crystal, space group, method, result
ScZr₃N₅, "Pbam, No. 55", r2SCAN meta-GGA, mass density 5.90 g cm⁻³; cohesive energy per atom 6.84 eV/atom; density of states at the Fermi level 0.014 per eV per atom
CrTh₂N₄, "I4/mmm, No. 139", r2SCAN meta-GGA, volume per atom 13.0 Å^3/atom
HgMnF4, I41md, r²SCAN+U, maximum local moment m_max 4.27 μB; magnetisation μ0M 0.00 T; energy change from FM to the most stable non-FM ordering -12 meV per magnetic atom
Ni3VO5, C2/m, r²SCAN+U, volume per atom 10.0 Å^3/atom
TaOsIr, "Cmmm, No. 65", r2SCAN meta-GGA, total magnetic moment per atom 0.00 μ_B/atom
Y2C, P-3m1, r2SCAN meta-GGA, mass density 4.48 g cm⁻³; cohesive energy per atom 5.68 eV/atom; density of states at the Fermi level 0.588 per eV per atom
Pb₅O₄, "Pmmn, No. 59", r²SCAN+rVV10, E_form -1.12 eV/atom
Fe5Co6Si4, P-4m2, r2SCAN meta-GGA, total magnetic moment per atom 1.33 μ_B/atom
MgTiNb₂, "P4/nmm, No. 129", r2SCAN meta-GGA, volume per atom 19.1 Å^3/atom
Sn₂PO₄, "P3̄, No. 147", r²SCAN+rVV10, total magnetic moment per atom 0.00 μ_B/atom
CaZn₃S₄, "P4̄2₁m, No. 113", r2SCAN meta-GGA, mass density 3.66 g cm⁻³; formation energy with respect to competing phases 79 meV/atom; cohesive energy per atom 3.56 eV/atom
Ta2MnCo5B2, P4/mbm, r2SCAN meta-GGA, shear modulus of elasticity 149 GPa; modulus of elasticity 374 GPa